Computed values

BaPd2Bi2 (P4/mmm, No. 123)
functional: PBEsol
density of states within about 0.4 eV of the Fermi level: 0.580 states/eV per atom